{"formula": "Cr4La4SeS", "sg": "C2/m", "xc": "r²SCAN+rVV10", "remark": "not the ground state; doubtful", "formation enthalpy [eV/atom]": -0.4}